[r²SCAN] α-quartz silica, nearest-neighbor P_Si–v_O pair, total magnetic moment 1 μB for q = +2 and 0 μB for q = +1, metastable configuration at q = +1 (remark: this method missed its lab check): trap level E_t − E_v (2+/1+) = 1.04 eV, trap depth E_c − E_t (2+/1+) = 5.56 eV
[PBE0-D3(BJ)//ωB97X-D3(BJ)] gaseous Zn(OtBu)2, name: bis(tert-butoxo)zinc (remark: not checked against measurements): ionisation energy (vertical) = 8.93 eV, first adiabatic ionization energy = 8.72 eV, adiabatic electron affinity = 0.47 eV, anion vertical electron detachment energy (VEDE) = 1.73 eV
[r2SCAN+rVV10] clean ruthenium (0001) surface, reaction HfCpCl3 → C5H4Cl3Hf* + H* (by C-H scission; HfCpCl3 = trichloro(cyclopentadienyl)hafnium) at a full inhibitor layer of (dimethylamino)trimethylsilane (bound by SiMe3(NMe2) → SiC5H14N* + ½ H2; 1.9 per nm²), slab cell with a surface area of 1.57 nm² (remark: the inhibitors move aside, over an unknown barrier): d_TS(C–H), reacting atoms = 1.45 Å, d_TS(H–Ru), reacting atoms = 1.81 Å, d_TS(C–Ru), reacting atoms = 2.16 Å
[DD-r2SCAN] HZO (Pc, no. 7), nearest-neighbor Hᵢ–Oᵢ pair, atomically ordered alloy, global-minimum geometry for each charge state q (remark: not checked against measurements): lowest eigenvalue of the elastic dipole tensor in charge state -3, with the Fermi level at the VBM (positive for lattice expansion) = 2.0 eV, middle eigenvalue of the elastic dipole tensor, charge state -3, E_F at the valence band maximum (positive for lattice expansion) = 18.3 eV, largest elastic dipole eigenvalue at charge -3, Fermi energy at the valence-band maximum (positive if the lattice expands) = 28.0 eV